Simulation summary

Nb [Im-3m], +5.4% shear strain between [110] and [001] by EAM (force field) -> energy relative to the unstrained structure 5.383 meV/atom, τ 1.906 GPa
Al₂Ga₂B₃As₇ [R3m], under biaxial strain of +3% in the (0001) plane, other dimensions fixed by HSE -> mean nearest-neighbor separation 2.257 Å, shortest As–X distance (X in the first shell) 2.072 Å, longest As bond length in the first coordination shell 2.487 Å
Mg₂Fe₂OTe₃ [P4̄m2], ↑↓↑↓ spin order by GGA-PBEsol -> mean nearest-neighbor separation 2.351 Å
AgK₂Cs₃Sb₂ [R3̄m], -1.2% (101̄0) biaxial strain by AM05 (remark: doubtful) -> reciprocal of the direction-averaged inverse hole effective mass 1.220 m_0
KHSe [P2₁/m] by GGA-PBEsol -> electron band mass 0.33 m_0
AgNa₂F₃ [P3̄m1] by GGA-PBEsol -> C11 73.81 GPa, C12 38.17 GPa, C13 47.64 GPa, C33 97.35 GPa, C44 -0.82 GPa
carbon disulfide (CS₂) [P4₂/mnm], under an applied pressure of 2 GPa by r²SCAN+rVV10 -> calculated minimum direct energy gap 2.698 eV
HgPbCs₂Cl₆ [Fm3̄m], uniaxial strain ∥ [111]: -1.2% by GGA-PBEsol -> reciprocal of the direction-averaged inverse hole effective mass 0.447 m_0, energy relative to the unstrained structure 0.346 meV/atom, axial stress under uniaxial loading (tensile positive) -0.228 GPa
Al₄In₂N₃As₃ [Cm] by PET-OMAD-S (machine-learned potential) -> E_form -0.44 eV/atom
Al₂Ga₅As₃Sb₄ [R3m] by SevenNet-0 (machine-learned potential) -> mean atomic volume 27.3 Å3/atom
CoOs₄Hf₅ [P4/mmm], -3% (001) biaxial strain by AM05 -> N(E) within ~0.2 eV of E_F 0.437 states/eV per atom, largest atomic spin magnetic moment 0.768 μ_B
Pt3Ni5 [I-4m2] by r²SCAN -> E_form -0.10 eV/atom